With r²SCAN, we obtain for Ca6Co2Sn7 (C2/m, #12) a Fermi-level DOS projected onto Ca 3d orbitals (per eV per Ca atom) of 0.18, a Fermi-level DOS projected onto Co 3d orbitals (per eV per Co atom) of 0.36, a Fermi-level DOS projected onto Sn 5s orbitals (per eV per Sn atom) of 0.020 and a Fermi-level DOS projected onto Sn 5p orbitals (per eV per Sn atom) of 0.25.
Calculations on Zn7Ga6 (R-3m, #166) with r²SCAN yield a Fermi-level DOS projected onto Zn 3d orbitals (per eV per Zn atom) of 0.011, a Fermi-level DOS projected onto Ga 4s orbitals (per eV per Ga atom) of 0.12 and a Fermi-level DOS projected onto Ga 4p orbitals (per eV per Ga atom) of 0.33.
Calculations on Pd4Ag3Au (I4/mmm, #139) with r²SCAN yield a Fermi-level DOS projected onto Pd 4d orbitals (per eV per Pd atom) of 0.50, a Fermi-level DOS projected onto Ag 4d orbitals (per eV per Ag atom) of 0.071 and a Fermi-level DOS projected onto Au 5d orbitals (per eV per Au atom) of 0.12.
With r²SCAN, we obtain for Rh4Ge3P (Pm, #6) a Fermi-level DOS projected onto Rh 4d orbitals (per eV per Rh atom) of 0.28, a Fermi-level DOS projected onto Ge 4s orbitals (per eV per Ge atom) of 0.026, a Fermi-level DOS projected onto Ge 4p orbitals (per eV per Ge atom) of 0.17 and a Fermi-level DOS projected onto P 3p orbitals (per eV per P atom) of 0.15.
Calculations on NiAu2GaO4 (P-3m1, #164) with r2SCAN+U yield a Fermi-level DOS projected onto Ni 3d orbitals (per eV per Ni atom) of 0.31, a Fermi-level DOS projected onto Au 5d orbitals (per eV per Au atom) of 0.48, a Fermi-level DOS projected onto Ga 4s orbitals (per eV per Ga atom) of 0.00, a Fermi-level DOS projected onto Ga 4p orbitals (per eV per Ga atom) of 0.002 and a Fermi-level DOS projected onto O 2p orbitals (per eV per O atom) of 0.25.
Calculations on Mg6CuZn (I4/mmm, #139) with r²SCAN yield a Fermi-level DOS projected onto Cu 3d orbitals (per eV per Cu atom) of 0.060 and a Fermi-level DOS projected onto Zn 3d orbitals (per eV per Zn atom) of 0.005.
With r²SCAN, we obtain for NiPt (P2/m) a Fermi-level DOS projected onto Ni 3d orbitals (per eV per Ni atom) of 0.51 and a Fermi-level DOS projected onto Pt 5d orbitals (per eV per Pt atom) of 0.49.
Calculations on Sc5Sn2 (C2/c) with r²SCAN yield a Fermi-level DOS projected onto Sc 3d orbitals (per eV per Sc atom) of 0.94, a Fermi-level DOS projected onto Sn 5s orbitals (per eV per Sn atom) of 0.012 and a Fermi-level DOS projected onto Sn 5p orbitals (per eV per Sn atom) of 0.20.